HSE06 gives AsCa₂Cu₂P(112̄0) surface [P6̄m2] (8.1 Å slab) a calculated smallest direct gap of 1.353 eV.